First-principles data

We ran r²SCAN on Mn3 Ni1 Rh4 (Pmmm) and found that its magnetic moment on the nickel atom is 0.78 μB.
We ran r2SCAN+U+rVV10 on CoBr3 (C2/m) and found that its magnetic moment on the cobalt atom is 2.40 μB.
We ran r²SCAN on La2TiRh4Sb3 (P-4m2) and found that its magnetic moment on the lanthanum atom is 0.08 μB and its magnetic moment on the titanium atom is 0.72 μB.
When Ce1 K2 Se6 U2 (C2/m) is calculated with r2SCAN+rVV10, the magnetic moment on the cerium atom is 1.03 μB and the magnetic moment on the uranium atom is 2.35 μB.